First-principles data

tetragonal NbOCl3 (P-42_1m), +3.6% [100] uniaxial strain by r2SCAN+D3(BJ) (remark: doubtful) -> hole mass (harmonic mean over directions) 2.966 m_e
orthorhombic BaPbZr2O6 (barium lead zirconium oxide) (Pmm2) by r2SCAN+rVV10 (remark: doubtful) -> hole mass (harmonic mean over directions) 1.749 m_e
hexagonal GaAl2BN4 (P-6m2) by PBE+D3(BJ) -> hole mass (harmonic mean over directions) 0.530 m_e
CdZn4S4Se (R3m), +1.5% biaxial strain in the (0001) plane, other dimensions held by PBEsol -> hole mass (harmonic mean over directions) 0.320 m_e, energy relative to the unstrained cell 4.168 meV/atom, mean in-plane stress, positive in tension 2.323 GPa